DFT results

| Formula | Method | Interfacial distance [angstrom] |
|---|---|---|
| Li(110) on BaO-ended BaZrO3(001) (cubic perovskite structure) | r²SCAN+rVV10 | 2.62 |